Calculated properties

revPBE gives ordered Sb0.5PAs0.5Ga (space group Imm2) a DOS within ~0.2 eV of EF of 0.388 states/eV per atom.